- Sr2Mn3(HPO4)2(PO4)2 (No. 14), (10-1) surface, top layer O, then O and Sr: r²SCAN+U local magnetic moment of the topmost Mn atoms 4.10 μB
- Y4Mo4O11 (Pbam), (010) surface, ending in Y over Y and 4 O: r²SCAN+U local magnetic moment of the topmost Mo atoms 1.23 μB
- EuCuTeF (No. 129), (102) surface, top layer CuF, then Te: r²SCAN local magnetic moment of the topmost Eu atoms 6.71 μB
- 9R-cesium nickel fluoride, (01-12) surface, top layer half a plane of F, then Cs: r²SCAN+U local magnetic moment of the topmost Ni atoms 1.67 μB
- Ba2BiIrO6 (No. 2), (111) surface, top layer half a plane of Bi, then Ba: r²SCAN local magnetic moment of the topmost Ir atoms 0.74 μB
- BaRuO4F (No. 2), (021) surface, top layer O, then O, O, O and BaRuF: r²SCAN local magnetic moment of the topmost Ru atoms 0.29 μB
- Y3VO5(OH)3 (P21/m), (10-1) surface, ending in Y over O3H2: r²SCAN+U local magnetic moment of the topmost V atoms 0.73 μB
- TaCo2B (P21/c), (011) surface, ending in Co over B: r²SCAN local magnetic moment of the topmost Co atoms 1.51 μB
- Y2NiIr4Si3 (P-4m2), (112) surface, ending in IrSi over Y2NiIr2Si: r²SCAN local magnetic moment of the topmost Ni atoms 0.29 μB
- HfV2Ga4 (I4/mmm), (101) surface, ending in 2 Ga over V: r²SCAN local magnetic moment of the topmost V atoms 1.81 μB
- Co2AlB2 (Cmmm), (110) surface, ending in Co over B: r²SCAN local magnetic moment of the topmost Co atoms 0.87 μB
- Cr2TiS4 (No. 12), (100) surface, top layer Cr, then 2 S: r²SCAN local magnetic moment of the topmost Cr atoms 3.04 μB, local magnetic moment of the topmost Ti atoms 0.56 μB
- NiPt3 (No. 194), (10-11) surface, top layer NiPt, then 2 Pt: r²SCAN local magnetic moment of the topmost Ni atoms 1.15 μB
- MnNb2Se4 (C2/m), (40-1) surface, ending in half a plane of Se over half a plane of Mn, half a plane of Nb, half a plane of Se, half a plane of Se, half a plane of Nb, Se, half a plane of Mn, half a plane of Se and Nb: r²SCAN local magnetic moment of the topmost Mn atoms 4.13 μB
- K6Co2O7 (No. 14), (001) surface, top layer O, then K and CoO: r²SCAN+U local magnetic moment of the topmost O atoms 0.57 μB, local magnetic moment of the topmost Co atoms 2.85 μB
- gadolinium oxybromide (No. 129), (001) surface, top layer Br, then Gd: r²SCAN+rVV10 local magnetic moment of the topmost Gd atoms 6.85 μB
- monoclinic MnSb2S4, (100) surface, top layer Sb, then 2 S: r²SCAN+rVV10 local magnetic moment of the topmost Mn atoms 4.28 μB
- Ruddlesden-Popper distrontium iridium tetroxide, (103) surface, top layer SrO (out of Sr2IrO2), then O, SrIrO (out of Sr2IrO2), O, O, Sr2IrO2, O, O, Sr2IrO2 and O: r²SCAN local magnetic moment of the topmost Ir atoms 0.50 μB
- PuSn3 (No. 221), (110) surface, top layer half a plane of Sn, then PuSn: r²SCAN local magnetic moment of the topmost Pu atoms 5.24 μB
- Mn2Ga2Ge (No. 12), (201) surface, top layer Ga, then Mn: r²SCAN local magnetic moment of the topmost Mn atoms 3.60 μB
- Ti3V2O9 (C2/c), (100) surface, ending in O over Ti: r²SCAN+U local magnetic moment of the topmost V atoms 1.38 μB
- Ba3AlO5 (No. 140), (001) surface, top layer half a plane of Ba2O, then 2 O: r²SCAN local magnetic moment of the topmost O atoms 0.07 μB
- BaSr2FeO5 (No. 71), (001) surface, top layer Sr, then O: r²SCAN local magnetic moment of the topmost Fe atoms 3.20 μB
- CuZn(OH)3Cl (No. 11), (001) surface, top layer Cl, then 3 H: r²SCAN+rVV10 local magnetic moment of the topmost Cu atoms 0.70 μB
- europium(II) fluoride (No. 225), (100) surface, top layer half a plane of Eu, then 2 F: r²SCAN local magnetic moment of the topmost Eu atoms 6.70 μB
- BaMoOF4 (Pbcm), (110) surface, ending in F over Ba: r²SCAN+U local magnetic moment of the topmost Mo atoms 1.07 μB
- Co(VO)2(PO4)2 (No. 14), (001) surface, top layer O (out of O2P), then O, V, O, OP (out of O2P) and O: r²SCAN+U local magnetic moment of the topmost V atoms 0.69 μB, local magnetic moment of the topmost Co atoms 2.48 μB
- NpAu2Si2 (I4/mmm), (101) surface, ending in half a plane of Np over Au: r²SCAN local magnetic moment of the topmost Np atoms 3.82 μB
- vanadium monosulfide (No. 194), (11-20) surface, top layer S, then V: r²SCAN local magnetic moment of the topmost V atoms 2.03 μB
- Cs3Cr2Cl9 (No. 194), (0001) surface, top layer Cs, then 3 Cl: r²SCAN+U+rVV10 local magnetic moment of the topmost Cr atoms 2.68 μB
- gadolinium pyrosilicate (No. 14), (001) surface, top layer O, then O and GdO2: r²SCAN local magnetic moment of the topmost Gd atoms 6.84 μB
- Tl2MnF5·H2O (Cmcm), (100) surface, ending in Tl over F: r²SCAN+U+rVV10 local magnetic moment of the topmost Mn atoms 3.24 μB